First-principles data

[r²SCAN] Pd8Sb2S [C2/m]: mean interband ε2 from 800 to 2500 nm = 35